PbSiGe₂ (P3m1), under 4.5 GPa by TPSS -> Fermi-level density of states 0.208 states/eV per atom, Fermi-surface average of v_F 4.652 10⁵ m/s
anti-CdI2-type Ag₂O, ε_[11-20] = +1%, uniaxial by r²SCAN -> Fermi-level density of states 0.617 states/eV per atom, Fermi-surface average of v_F 3.755 10⁵ m/s, energy difference ΔE with respect to the unstrained lattice 0.199 meV/atom, uniaxial tensile stress (negative in compression) 0.434 GPa
MnFeBr₄, sheet, uniaxial strain ε_yy = +4%, y in-plane and ⊥ shortest lattice vector by LDA -> Fermi-level density of states 1.135 states/eV per atom, degree of spin polarisation around E_F -100 %, largest atomic spin magnetic moment 4.333 μ_B
Ni₄SiGe₃ (R3) by PBE -> Fermi-level density of states 0.323 states/eV per atom